Simulation summary

| compound | space group | method | computed band gap [eV] |
|---|---|---|---|
| BeHgZn2S4 | No. 160 | B3LYP | 2.20 |